ωB97M-V//r2SCAN+rVV10 gives the reaction Ru(C6H6)(chd·H)* + H2 → Ru(chd·H)(H2)* + C6H6 (with further changes of bonds) on methylated amorphous SiO2 (a model of SiOCH), with 2.8 Si-CH3 and 1.4 OH per nm², carrying the product of O-H* + Ru(C6H6)(chd) → O-Ru(C6H6)(chd·H)* (1.45 nm² cell) (remark: not checked against measurements; a lower path may exist; one patch of a glass that a learned potential made; the slab may have a lower form) a reaction barrier from the adsorbed state of 1.24 eV and an ETS relative to the separated reactants of 1.15 eV.
rev-vdW-DF2//r2SCAN+rVV10 gives the reaction aniline → NHPh* + H* (by N-H scission, opening one of the surface's Si-Si bonds) on H–Si(110) (every top-layer Si singly H-terminated) (1.25 nm² cell) (remark: r2SCAN+rVV10 missed its lab check on barriers) a reaction barrier from the adsorbed state of 1.51 eV and an ETS relative to the separated reactants of 1.03 eV.